Calculated properties

Q: What does r²SCAN give for InVO4 (Cmmm)?
A: The cell length a is 6.580 Å, the lattice constant b is 6.822 Å, the unit cell dimension c is 3.002 Å, the mass per unit volume is 5.662 g/cm3 and the average nearest-neighbor distance ⟨dNN⟩ is 1.904 Å.
When InVO4 (phase not stated) is measured, the density is 4.61 g/cm³ (crystalline phase).

Task: estimate the optB88-vdW result for a 2D sheet of NbSe₂ (niobium selenide) (+0.5% uniaxial strain in its plane, at right angles to a shortest lattice vector).
Answer: wavenumber of the lowest-lying optical phonon at the Brillouin zone centre (negative if imaginary) 122.3 cm⁻¹

Task: estimate the PET-OMat-S (machine-learned potential) result for Br1 Cl4 Na5 (#166).
Answer: cell volume per atom 24 A^3/atom

Q: What does GGA-PBE give for the Ni-Sn-Bi compound Ni₃Sn₂Bi₂ (#8)?
A: The minimum first-shell distance around Ni is 2.556 Å and the distance from nickel to the furthest atom in its first coordination sphere is 3.191 Å.